MgHfAu2 (Fm-3m, No. 225), at the lattice parameters of MgHfPd2
functional: HSE06
D(E) averaged from about 0.2 eV below to about 0.2 eV above E_F: 0.357 states/eV per atom
average Fermi velocity: 8.489 10⁵ m/s

YAuIn (P-62m, No. 189), at the lattice parameters of YPdIn
functional: r²SCAN
remark: doubtful
D(E) averaged from about 0.2 eV below to about 0.2 eV above E_F: 0.295 states/eV per atom

Si2CGe (Pmm2, No. 25), -0.75% uniaxial deformation along [010]
functional: PBEsol
remark: doubtful: the k-mesh, or the interpolation on it, may be too coarse
D(E) averaged from about 0.2 eV below to about 0.2 eV above E_F: 0.188 states/eV per atom
average Fermi velocity: 5.614 10⁵ m/s
intraband plasma frequency ω_p (isotropic average): 3.493 eV
mean ρ_0 × λ over crystal directions: 25.51 10⁻¹⁶ Ω m²
total energy per atom referenced to zero strain: 0.368 meV per atom
uniaxial stress (tension positive): -1.076 GPa

VSe (P63/mmc, No. 194), -1% uniaxial deformation along [0001]
functional: r2SCAN-L
remark: not the ground state
D(E) averaged from about 0.2 eV below to about 0.2 eV above E_F: 0.351 states/eV per atom
average Fermi velocity: 3.338 10⁵ m/s
spin polarization P close to the Fermi level: -1.61 %
maximum site-projected spin moment: 2.482 μB

Cu2AsTe (P-6m2), on the lattice of Pd2AsTe
functional: r²SCAN
D(E) averaged from about 0.2 eV below to about 0.2 eV above E_F: 0.559 states/eV per atom
average Fermi velocity: 6.789 10⁵ m/s
intraband plasma frequency ω_p (isotropic average): 6.839 eV
in-plane Drude plasma frequency: 6.231 eV
Drude ħω_p (c-axis component): 7.915 eV
mean ρ_0 × λ over crystal directions: 8.751 10⁻¹⁶ Ω m²

ScZrZn6 (P-6m2, No. 187), at the lattice parameters of YZrZn6
functional: HISS+SOC
D(E) averaged from about 0.2 eV below to about 0.2 eV above E_F: 0.372 states/eV per atom

ScNiF6 (R-3, No. 148)
functional: PBEsol
D(E) averaged from about 0.2 eV below to about 0.2 eV above E_F: 0.542 states/eV per atom
spin polarization P close to the Fermi level: 99.99 %
maximum site-projected spin moment: 0.804 μB

SnMoS4 (Pm, No. 6)
functional: HISS+SOC
D(E) averaged from about 0.2 eV below to about 0.2 eV above E_F: 0.210 states/eV per atom

Ti3TaC2As2 (P3m1, No. 156)
functional: rSCAN
D(E) averaged from about 0.2 eV below to about 0.2 eV above E_F: 0.465 states/eV per atom

HfTe2 (P63mc, No. 186)
functional: MS2
D(E) averaged from about 0.2 eV below to about 0.2 eV above E_F: 0.262 states/eV per atom

La2Co2PbSi (P4mm, No. 99)
functional: r²SCAN
D(E) averaged from about 0.2 eV below to about 0.2 eV above E_F: 0.500 states/eV per atom
spin polarization P close to the Fermi level: -23.40 %
maximum site-projected spin moment: 1.582 μB

Hf2Mo3Pt (R-3m)
functional: HSE06
D(E) averaged from about 0.2 eV below to about 0.2 eV above E_F: 0.698 states/eV per atom
Hill shear modulus: 70.34 GPa
VRH Young's modulus: 190.6 GPa
elastic constant C11: 319.2 GPa
elastic constant C12: 193.3 GPa
elastic constant C13: 147.3 GPa